Calculated properties

W2VSi2Ge (space group Cmmm), on the lattice of Ti2VSi2Ge by DFT-r2SCAN → density of states N(E) averaged over approximately EF ± 0.2 eV 0.632 states/eV per atom, isotropically averaged Drude plasma energy 6.814 eV, direction-averaged ρλ 6.946 10⁻¹⁶ Ω m²